DFT results

Within r2SCAN, KIrAsO$_{6}$ in P312, #149 is found to have a mean Bader basin volume (K) of 20.6 Å³, a mean Bader basin volume (Ir) of 11.0 Å³, a mean Bader basin volume (As) of 6.1 Å³ and a mean Bader basin volume (O) of 14.6 Å³.
Within r2SCAN, cesium hexafluoroiridate(IV) in P$\bar{3}$m1, #164 is found to have a mean Bader basin volume (Cs) of 32.9 Å³, a mean Bader basin volume (Ir) of 12.1 Å³ and a mean Bader basin volume (F) of 15.1 Å³.
Within r²SCAN+rVV10, K4PoSe in P4/mmm is found to have a mean Bader basin volume (K) of 25.5 Å³, a mean Bader basin volume (Po) of 74.7 Å³ and a mean Bader basin volume (Se) of 58.3 Å³.
Within r2SCAN, Ac(OH)2Br in P21/m is found to have a mean Bader basin volume (Ac) of 21.8 Å³, a mean Bader basin volume (O) of 15.0 Å³, a mean Bader basin volume (H) of 2.8 Å³ and a mean Bader basin volume (Br) of 35.4 Å³.
Within r²SCAN+rVV10, Ta$_{2}$SiTe$_{4}$ in P2$_{1}$/c, #14 is found to have a mean Bader basin volume (Ta) of 14.9 Å³, a mean Bader basin volume (Si) of 15.9 Å³ and a mean Bader basin volume (Te) of 33.6 Å³.
lithium peroxide in Pnma, #62 was studied in r2SCAN, where its mean Bader basin volume (Li) equals 2.8 Å³ and its mean Bader basin volume (O) equals 13.3 Å³.
Within r²SCAN+rVV10, tungsten hexachloride in P$\bar{3}$m1, #164 is found to have a mean Bader basin volume (W) of 10.7 Å³ and a mean Bader basin volume (Cl) of 27.6 Å³.
Within r2SCAN, Zr$_{2}$CAs in P6$_{3}$/mmc, #194 is found to have a mean Bader basin volume (Zr) of 13.0 Å³, a mean Bader basin volume (C) of 16.0 Å³ and a mean Bader basin volume (As) of 24.1 Å³.
Within r²SCAN+rVV10, CaTiBi3 in Pbcm is found to have a mean Bader basin volume (Ca) of 15.5 Å³, a mean Bader basin volume (Ti) of 12.6 Å³ and a mean Bader basin volume (Bi) of 37.5 Å³.
V5W4Pd in P4/mmm was studied in r2SCAN, where its mean Bader basin volume (V) equals 10.2 Å³, its mean Bader basin volume (W) equals 18.7 Å³ and its mean Bader basin volume (Pd) equals 18.8 Å³.
platinum(II) bromide in R$\bar{3}$m, #166 was studied in r²SCAN+rVV10, where its mean Bader basin volume (Pt) equals 21.0 Å³ and its mean Bader basin volume (Br) equals 30.0 Å³.
Within r2SCAN, KTl in P63/mmc is found to have a mean Bader basin volume (K) of 26.9 Å³ and a mean Bader basin volume (Tl) of 51.3 Å³.